Simulation summary

PBEsol gives random substitution of nitrogen by hydrogen in TiN (titanium nitride) [Fm-3m, #225] (5.8 per 100 lattice sites, or 12% of the N sites) a d<sub>min</sub>(H–H) of 2.90 Å, a d<sub>min</sub>(H–N) of 2.90 Å, a d<sub>min</sub>(H–Ti) of 2.01 Å, a d<sub>min</sub>(N–N) of 2.94 Å, a d<sub>min</sub>(N–Ti) of 2.01 Å and a d<sub>min</sub>(Ti–Ti) of 2.83 Å.